First-principles data

RPBE//rev-vdW-DF2 gives the reaction Ti(N(CH3)2)2Cl2* → Ti(N(CH3)2)2Cl* + Cl* on Al-terminated Al3Ti(110) precovered with 8.6 C per nm² (lateral cell area: 1.4 nm²) (remark: this method puts whole depositions too far uphill; the surface itself rearranges; the layer rearranges into a lower form than its reference; it may split as it lands; the layer rearranges into a higher form than its reference, and a lower one may exist; an adsorbed state may be short-lived; the layer has a lower arrangement that the search missed; may include a further rebuilding of the surface) a reaction energy at infinite separation of the adsorbed species of -0.91 eV.

r2SCAN meta-GGA gives an O vacancy with added 2 F near the interface of SiO2 on Si(001) (model 2) (within non-crystalline SiO2, 1.4 Å from interface no. 1) (remark: one site in one model; not checked against measurements) an E_b relative to 2 free F atoms (positive if bound), at fixed charge q = 0 of 10.49 eV, a binding energy relative to 2 free F atoms (positive if bound), Fermi level at the VBM of Si of 10.49 eV, a dissociation energy into 2 free F atoms, Fermi level at midgap of Si of 10.49 eV and a binding energy w.r.t. 2 gas-phase F atoms (positive when bound), Fermi level at the conduction band edge of Si of 10.49 eV.

rev-vdW-DF2 gives the band of the bend of NH bonded to Hf and N (the lower in wavenumber of 2 such; one mode per cell) at the reacting site after the step O-HfCl3* + Me2NNH2 → O-HfCl2(NHNMe2)* + HCl (earlier: HfCl4 binds at O-H and loses Cl as HCl) on (101) surface of α-cristobalite SiO2 with 4.9 Q³ silanols/nm² (A_cell = 1.6 nm²) (remark: not checked against measurements; the product may have lower forms; less sure, as it couples to atoms that were held) an infrared intensity per cell for polarization perpendicular to the surface of 30 km/mol.

rev-vdW-DF2 predicts that CH3NC(CH3)NCH2* dissociation to CH3NC(CH3)NCH* + H* on the CoSi2(110) surface exposing both Co and Si (remark: this method missed its lab check) has a forward barrier E_a,fwd, referenced to the adsorbed reactant of 0.90 eV and a saddle-point energy with respect to the gaseous reactant of -2.47 eV.